Computed values

Q: What does DFT-LDA give for Na3SeH [Pm-3m]?
A: The atomic volume is 17.1 Å3/atom.

Q: What does DFT (PBEsol) give for IrLiS<sub>2</sub> [P3m1, trigonal]?
A: The atomic volume is 16.9 Å3/atom.